Simulation summary

1. ordered SnAs<sub>0.5</sub>P<sub>0.5</sub> (R-3m, #166): r2SCAN meta-GGA mean Bader effective charge Q<sub>B</sub> of Sn 0.83 e, mean Bader effective charge Q<sub>B</sub> of As -0.76 e, mean Bader effective charge Q<sub>B</sub> of P -0.91 e
2. Bi<sub>2</sub>Au<sub>3</sub>Sb (Cmcm, #63): r2SCAN+rVV10 shortest Au–Au bond length 2.78 Å, Au–Sb nearest-neighbor distance 2.86 Å, Au–Bi nearest-neighbor distance 2.99 Å
3. BiYO<sub>3</sub> (C2/m, #12): r2SCAN meta-GGA E above hull 74 meV atom⁻¹, E<sub>coh</sub> per atom 5.51 eV/atom, volumetric mass density 7.09 g/cm³, formation enthalpy with spin-orbit coupling -2.435 eV/atom
4. In<sub>6</sub>Ho<sub>11</sub>Ge<sub>4</sub> (I4/mmm, #139): r2SCAN meta-GGA n(Ge 4s) per atom summed over filled states 1.3, centroid of the occupied Ge 4s PDOS (E<sub>F</sub> = 0) -8.27 eV, n(Ge 4p) per atom summed over filled states 3.2, centroid of the occupied Ge 4p PDOS (E<sub>F</sub> = 0) -2.01 eV
5. Ga<sub>4</sub>Ti<sub>2</sub>Lu (I4/mmm, #139): r2SCAN meta-GGA average volume of lutetium atoms by Bader partitioning 15.5 Å³, average volume of titanium atoms by Bader partitioning 12.1 Å³, average volume of gallium atoms by Bader partitioning 20.3 Å³
6. Pd<sub>5</sub>Mn<sub>2</sub>Ge (Pbam, #55): r2SCAN meta-GGA n(Mn 3d) per atom summed over filled states 5.4, centroid of the occupied Mn 3d PDOS (E<sub>F</sub> = 0) -3.35 eV, n(Pd 4d) per atom summed over filled states 9.4, centroid of the occupied Pd 4d PDOS (E<sub>F</sub> = 0) -3.40 eV, n(Ge 4s) per atom summed over filled states 1.4, centroid of the occupied Ge 4s PDOS (E<sub>F</sub> = 0) -9.63 eV
7. RbPrSiTe4 (P21/m): r2SCAN+rVV10 (remark: 4f levels left out) E above hull 3 meV atom⁻¹, volumetric mass density 5.00 g/cm³, formation enthalpy with spin-orbit coupling -0.998 eV/atom
8. Al<sub>8</sub>Fe<sub>4</sub>Sm (I4/mmm, #139): r2SCAN meta-GGA mean imaginary part of the interband dielectric function from 800 to 2500 nm 32
9. Ga<sub>2</sub>Ca<sub>5</sub>As<sub>6</sub> (Pbam, #55): r2SCAN shifted to the HSE06 gap long-wavelength limit of the optical refractive index n<sub>∞</sub> 3.19, electronic contribution to the dielectric constant 10.2, real part of the complex refractive index at 589 nm 3.63, long-wavelength birefringence 0.280, optical birefringence at 589 nm 0.182, lowest photon energy with direct absorption coefficient α<sub>dir</sub> ≥ 1 μm⁻¹ 1.32 eV
10. ZrSc<sub>2</sub>Na<sub>2</sub>S<sub>6</sub> (C2/m, #12): r2SCAN meta-GGA magnitude of the Sc quadrupole coupling constant 2.33 MHz, highest NQR transition frequency for Sc 0.499 MHz, electric field gradient V<sub>zz</sub> at Zr -1.51 ×10²¹ V/m², asymmetry parameter of the electric field gradient at Zr 0.43, magnitude of the Zr quadrupole coupling constant 6.42 MHz, highest NQR transition frequency for Zr 1.86 MHz
11. Fe<sub>4</sub>CrMo (F-43m, #216): r2SCAN meta-GGA μ_0M_s 1.81 T, spin polarisation at the Fermi level 6 %
12. B2 RuTa: r2SCAN meta-GGA (remark: elastically unstable) volumetric mass density 14.8 g/cm³ [expt.: RuTa (L1_0, P4/mmm): density 14.83 g/cm³]
13. LiPuF6 (R-3): r2SCAN+U magnetic moment 0.4 Bohr magnetons per atom
14. AlGa<sub>3</sub>Y<sub>3</sub>Ge<sub>2</sub> (P-62m, #189): r2SCAN meta-GGA Re ε<sub>r</sub> at 633 nm wavelength -1.8, Im(ε) at 633 nm 26
15. Fe5Sn (P-3m1): r2SCAN meta-GGA ρλ product along the least favorable axis 14.0 ×10⁻¹⁶ Ω m², transport spin polarization P<sub>t</sub> 83 %
16. Np<sub>2</sub>NaF<sub>8</sub> (C2/m, #12): r2SCAN+U mean atomic volume 13 Å³/atom